{"compound": "TmLu₂Fe₉", "space_group": "R3̄m", "method": "r2SCAN, from the optical spectrum", "plasma frequency ω_p of the free electrons [eV]": 2.99}
{"compound": "Y₂Mn₂Ni₁₅", "space_group": "R3̄m", "method": "DFT (r2SCAN)", "enthalpy of formation [eV per atom]": -0.2}
{"compound": "FeSb₃O₇", "space_group": "C222₁", "method": "hybrid DFT (HSE06)", "calculated minimum direct band gap [eV]": 0.53}
{"compound": "SrGaN", "space_group": "P4/nmm", "method": "Boltzmann equation in the hybrid HSE06", "remark": "without scattering by electrons; metallic, and in good metals electrons carry most of the heat; the lattice part leaves out scattering by electrons, so may be too high", "κ_e at room temperature (Wiedemann–Franz, PBEsol) [W m⁻¹ K⁻¹]": 26.00, "maximum-to-minimum directional phonon thermal conductivity ratio at room temperature from HSE06": 2.01, "κ_L along the lowest-κ_L direction (HSE06, 300 K) [W m⁻¹ K⁻¹]": 1.61, "average lattice thermal conductivity at room temperature from the Boltzmann transport equation (HSE06) [W m⁻¹ K⁻¹]": 2.70}
{"compound": "β-ZnMoO₄", "observed": "band gap 3.22 eV (wolframite)", "method": "DFT (r2SCAN)", "calculated band gap [eV]": 2.5}
{"compound": "ZnInAsSe", "space_group": "R3m", "method": "Boltzmann equation in r2SCAN+rVV10", "ratio of coherence conductivity κ_c to total lattice thermal conductivity κ_L at room temperature (BTE with the r2SCAN functional) [%]": 0.79, "κ_L,max/κ_L,min at room temperature (r2SCAN, BTE)": 1.08, "lowest directional κ_L at room temperature (r2SCAN, phonon BTE) [W m⁻¹ K⁻¹]": 9.79, "mean phonon Γ/ω at room temperature (r2SCAN BTE) [%]": 1.57, "Tr(κ_L)/3 at room temperature from DFT (r2SCAN) and the Boltzmann transport equation [W m⁻¹ K⁻¹]": 10.06}
{"compound": "Ta₂SbO₆F(110)", "space_group": "Imma", "method": "DFT (r2SCAN)", "remark": "perhaps lowered by a distortion", "γ_surf [J/m²]": 0.3}
{"compound": "SrGa₄Se₇", "space_group": "Pmn2₁", "method": "r2SCAN+rVV10", "κ_L along a at room temperature (BTE, r2SCAN) [W m⁻¹ K⁻¹]": 0.59, "lattice thermal conductivity along the b axis at room temperature (BTE, r2SCAN) [W m⁻¹ K⁻¹]": 1.22, "lattice contribution to the c-axis thermal conductivity at room temperature from Boltzmann transport theory at the r2SCAN level [W m⁻¹ K⁻¹]": 1.07, "κ-weighted median phonon MFP (r2SCAN, BTE, 300 K) [nm]": 17.9, "Tr(κ_L)/3 of the isotopically pure material at room temperature (BTE, r2SCAN functional) [W m⁻¹ K⁻¹]": 0.97, "4-phonon to total scattering rate ratio for heat-carrying modes (phonon BTE, r2SCAN, 300 K) [%]": 14.8}
{"compound": "Rh₃In₂S₂", "space_group": "R3̄m", "method": "DFT-PBEsol", "logarithmic average phonon frequency ω_log [meV]": 14.7, "clean-limit London penetration depth [nm]": 79, "clean-limit coherence length [nm]": 554, "λ_ep⟨(ħω)²⟩ [meV²]": 169}
{"compound": "La₁₀Sn₃Te₃", "space_group": "P6̄2m", "method": "DFT (r2SCAN)", "magnetic moment [μB/atom]": 0.2}
{"compound": "Sn2Te3", "space_group": "R-3m", "method": "DFT (r2SCAN)", "modulus of rigidity (G) [GPa]": 7, "E-modulus [GPa]": 18}
{"compound": "LaHg2Te", "space_group": "Cmcm", "method": "r2SCAN+rVV10", "K_0 [GPa]": 54}
{"compound": "ZrFe₃Ge₂", "space_group": "Pmmn", "method": "DFT (r2SCAN)", "enthalpy of formation [eV per atom]": -0.3}
{"compound": "spinel ZnIn₂S₄", "system": "temperature: 300", "method": "derived from AMSET without the carriers' screening of phonons (r2SCAN's bands fitted to HSE06's, with spin-orbit coupling), and from the phonons' Boltzmann equation (r2SCAN)", "maximum p-type thermoelectric figure of merit at 900 K (κ_L scaled from 300 K)": 0.506}
{"compound": "Mg₂ZnP₂(101̄1)", "space_group": "P3m1", "method": "DFT (r2SCAN)", "γ_surf [J/m²]": 0.6}
{"compound": "Pb₂SeS(213̄4)", "space_group": "R3̄m", "method": "r2SCAN+rVV10", "γ_surf [J/m²]": 0.4}
{"compound": "Sc₂GeAs", "space_group": "Cmcm", "method": "r2SCAN+rVV10", "enthalpy of formation [eV per atom]": -1.3}
{"compound": "ScZr₃N₄(011̄8)", "space_group": "R3̄m", "method": "DFT (r2SCAN)", "vacuum work function [eV]": 2.1}
{"compound": "Mg₃₀FeSnO₃₂", "space_group": "P4/mmm", "method": "Boltzmann equation in r2SCAN+U", "mean relative phonon linewidth at room temperature (r2SCAN+U) [%]": 1.4}
{"compound": "SbTeSe4", "space_group": "P-1", "method": "r2SCAN+rVV10 with the gap of HSE06, with independent particles", "film k at 193 nm": 1.63, "film RI at 193 nm": 1.65}
{"compound": "Zn₃MnFe₈O₁₆", "space_group": "P4̄m2", "method": "Boltzmann equation in r2SCAN+U", "off-diagonal share of the phonon thermal conductivity at room temperature in an r2SCAN+U BTE calculation [%]": 3.00, "mean relative phonon linewidth at room temperature (BTE, r2SCAN+U) [%]": 1.90}
{"compound": "Ag₂CuTaTe₄(110)", "space_group": "P4̄2m", "method": "DFT (r2SCAN)", "γ_surf [J/m²]": 0.4}
{"compound": "Hf₃SiN(131)", "space_group": "Cmcm", "method": "DFT (r2SCAN)", "vacuum work function [eV]": 3.8}
{"compound": "TmMn₆Sn₆(0001)", "space_group": "P6/mmm", "method": "DFT (r2SCAN)", "γ_surf [J/m²]": 0.8}